{"formula": "Si₂=N• dangling bond with added H near the polar-face Si3N4/GaN interface", "case": "1.8 Å inside the a-Si3N4 layer, measured from interface 2 with the N-face (000-1) of GaN", "xc": "DFT-r2SCAN", "remark": "one site in one model; a lower structure may be missing; a form with H as a separate proton is probably lower; not checked against measurements", "H binding energy (positive if bound) relative to interstitial H 1.8 Å into amorphous Si3N4, Fermi level at the VBM of GaN [eV]": -0.56}